[r²SCAN+rVV10] Au(100)/PdS(001) (remark: this method failed a lab check: work of separation): work of separation per unit area = 1.59 J/m^2
[r²SCAN+rVV10] PbS(111)/rhombohedral InSe(0001): work of separation per unit area = 0.248 J/m^2, shortest film–substrate distance = 3.58 Å, interface dipole potential step ΔV = -0.384 eV